Q: What does r2SCAN with HSE06 band edges give for phosphorus at the yttrium position (PY) in yttrium aluminum nitride (YAl3N4) (Cm, monoclinic) (ordered structure, atoms exchanged with the bulk elements) (remark: not checked against measurements)?
A: The formation energy with Fermi level in mid gap is 0.13 eV and the most stable charge with Fermi level in mid gap is 2 e.

Task: estimate the r2SCAN + T-matrix and Boltzmann transport result for tin at the gallium position (SnGa) in IGZO (R3m, rhombohedral) (ordered cell, defect charge +1, defect density 1e20 cm⁻³, scattering by free carriers not included) (remark: this method missed its lab check on dopants that give free carriers; the defect's scattering is probably a little low; the real, disordered material conducts heat much less well).
Answer: lattice thermal conductivity at 300 K (perpendicular to c) 25.2 W/(m K) and lattice thermal conductivity at 300 K (along c) 19.0 W/(m K)

Q: What does DFT-HSE06 give for tungsten at the hafnium position (WHf) in monoclinic hafnium dioxide (spin-polarized, total moment 0 μB at charge state +2 and 1 μB at charge state +1)?
A: The mass-weighted displacement ΔQ between the charge states (+2/+1) is 1.59 amu^½ Å and the largest displacement of an atom between the charge states (+2/+1) is 0.11 Å.

Task: estimate the r2SCAN+rVV10 result for the reaction Ge2H6(g) → GeH3* + GeH3* (dissociative adsorption) at neighbouring atoms of two dimers in one row (bare Ge and bare Ge) on otherwise hydrogen-terminated Si(001) 2x1 surface (cell cross-section 2.36 nm² parallel to the surface).
Answer: zero-point correction to the activation barrier (from the adsorbed state) 0.00 eV, zero-point correction to the transition-state energy (relative to the separated reactants) 0.00 eV, zero-point correction to the adsorption energy before reaction 0.00 eV and zero-point correction to the reaction energy (from the separated reactants to the product) 0.04 eV

Q: What does ωB97M-V/C-PCM//B3LYP-D4 give for the H3PO4-facilitated splitting of the Si–N linkage of Si(NH2)3-NHSi(OH)3 (a molecular model of silicon nitride) by water in aqueous media (associative attack at 1 molar etchant, with 3 more water molecules included explicitly) (remark: this method missed its lab check)?
A: The Gibbs energy of the seventh intermediate relative to the separated reactants (adduct, 25 °C) is -67.5 kJ/mol, the Gibbs energy of the eighth transition state relative to the separated reactants (H transfer, 25 °C) is -30.7 kJ/mol, the Gibbs energy of the eighth intermediate relative to the separated reactants (adduct, 25 °C) is -30.3 kJ/mol, the Gibbs energy of the ninth transition state relative to the separated reactants (H transfer, 25 °C) is -14.5 kJ/mol, the Gibbs energy of the ninth intermediate relative to the separated reactants (adduct, 25 °C) is -26.0 kJ/mol and the Gibbs energy of the tenth transition state relative to the separated reactants (Si-N breaks, 25 °C) is -11.6 kJ/mol.

Q: What does DFT-r2SCAN give for an O atom (bonded to 2 In and 2 Ga; 3.63 Å from the defect) at interstitial H (charge +1; as a hydroxyl; nearest metals Zn at 2.2 Å, Zn at 2.3 Å, In at 2.7 Å, In at 2.7 Å and In at 2.8 Å) in amorphous In-Ga-Zn-O (In:Ga:Zn = 4:1:1) (remark: not checked against measurements; a learned potential made the glass; includes a lasting rearrangement of the glass; without the cell's charged background, about 0.2 eV higher per unit of positive charge; with the core hole its sign may differ)?
A: The initial-state O 1s binding-energy shift (relative to its element's mean in the defect-free film) is 0.40 eV and the initial-state O 1s binding-energy shift (relative to the same atom without the defect) is 0.05 eV.

Q: What does HSE06 on r2SCAN geometries give for a Zn atom (bonded to 2 O and 1 H; to 4 O without the defect; 1.64 Å from the defect) at interstitial H (charge -1; as H on metal; nearest metals Zn at 1.6 Å, Zn at 1.6 Å, Zn at 2.6 Å, Zn at 2.8 Å and Zn at 3.5 Å) in amorphous gallium zinc oxide with an atomic Ga:Zn ratio of 1:2 (remark: such values missed their lab check; a learned potential made the glass; usually not the lowest form at this charge; includes a lasting rearrangement of the glass)?
A: The quadrupole coupling C_Q of ⁶⁷Zn is 57.8 MHz.

Task: estimate the r2SCAN ΔSCF on r2SCAN+rVV10 geometries result for a C atom (in a molecule with no bond to the surface; bonded to O and 2 C) of intact adsorbed acetone on low-cristobalite SiO2 (101) facet terminated by single silanols at 4.9/nm² (areal coverage of 0.61 per square nanometer) (remark: not checked against measurements).
Answer: initial-state part of the C 1s shift (relative to C bonded to O and 2 C in gaseous acetone) 1.39 eV